Computed values

When Cs3Cu2Br2Cl3 [R32] is calculated with r²SCAN+rVV10, the ρ is 4.12 g cm⁻³, the signed distance to the hull of all other phases (positive above) is 74 meV per atom and the crystal binding energy relative to isolated atoms is 3.24 eV atom⁻¹.